Computed values

A magnesium substitutional on titanium next to a hydrogen interstitial defect in tetragonal SrTiO<sub>3</sub> (space group I4/mcm, tetragonal) (0 charge state, S = 1/2, symmetry close to C1) was studied in HSE (remark: this charge is never the stable one; some of the distortion may be the host's own), where its N↑ − N↓ summed over all H atoms equals 0.00 electrons, its N↑ − N↓ summed over all Mg atoms equals 0.00 electrons, its N↑ − N↓ summed over all O atoms equals 1.06 electrons, its N↑ − N↓ summed over all Sr atoms equals -0.01 electrons and its N↑ − N↓ summed over all Ti atoms equals -0.05 electrons.